DFT results

| Formula | Symmetry | System | Method | Result | experimental value |
|---|---|---|---|---|---|
| W₃VS₈ | P-6m2 | -2.25% biaxial strain in the (0001) plane | PBE+D3(BJ) | magnetization M 0.1 μB/atom | - |
| B4AlSb5 | Imm2 | - | PBE | formation energy per atom 0.4 eV per atom | - |
| sodalite-type magnesia | - | -2% biaxial strain in the (001) plane | PBE | ρ_calc 2.321 g/cm^3; avg. NN distance r_NN 1.966 Å; minimum distance from O to its nearest neighbors 1.961 Å; largest O–ligand distance in the first coordination shell 1.977 Å; (001) out-of-plane strain 1.132 % | unstrained MgO (Fm-3m): density 3.58 g/cm³ (Irtran 5) |
| HfReS2Se2 | P3m1 | +3% biaxial strain in the (0001) plane | rev-vdW-DF2 | calculated electronic band gap 0.0 eV | - |
| zinc-blende aluminium phosphide | F-43m | +3.38% shear strain between [110] and [001] | r2SCAN | energy difference ΔE with respect to the unstrained lattice 4.897 meV per atom; shear stress τ 2.259 GPa | - |
| Pt₂AgNiSi₄ | Pm | - | r2SCAN | average DOS within approximately ±0.2 eV of the Fermi level 0.350 states/eV per atom | - |
| wurtzite SnC | P63mc | - | PBEsol | single-crystal elastic constant C33 302.0 GPa; single-crystal elastic constant C44 75.47 GPa | - |
| GaSn | R-3m | - | PBE | formation energy per atom 0.1 eV per atom | - |